First-principles data

Calculations on an In atom (bonded to 6 O at 2.10 to 2.47 Å) in amorphous In-Zn-O with In:Zn = 5:1 (quenched structure 7, no defects) with HSE06 on r2SCAN geometries (remark: such values missed their lab check, which had only other elements; a learned potential made the glass) yield a quadrupole coupling C_Q of ¹¹⁵In of 168 MHz.
Calculations on an In atom (with a share of the trapped electrons; neighbours O at 2.21, 2.22, 2.25 and 2.36 Å; nearest metal Zn at 2.72 Å; 1.84 Å from the defect) at an O vacancy with one H 3.8 Å away (charge -1; as H on metal; the missing O was bonded to 3 In and 1 Zn; the metals nearest to the vacant site are Zn at 1.8 Å, In at 1.8 Å, In at 2.2 Å, Zn at 2.9 Å and In at 3.2 Å) in amorphous In-Zn-O with In:Zn = 2:1 with HSE06 on r2SCAN geometries (remark: such values missed their lab check, which had only other elements; a learned potential made the glass; it may ionize in a larger cell; metals trap two of the electrons, and in HSE06 such forms are almost never as stable as charge +1) yield a quadrupole coupling C_Q of ¹¹⁵In of -340 MHz and a field-gradient asymmetry η of 0.83.